DFT results

compound & symmetry & functional & magnetic moment per atom [Bohr magnetons per atom] \\
\hline
Mn3Ga2Al2 & I4/mmm & r2SCAN & 0.5 \\